Mn7 N2 Sn1 (P4/mmm, tetragonal) by r²SCAN -> atomic volume 13.1 Å³/atom
Heusler ScPd2In (Fm-3m) by r²SCAN -> atomic volume 17.5 Å³/atom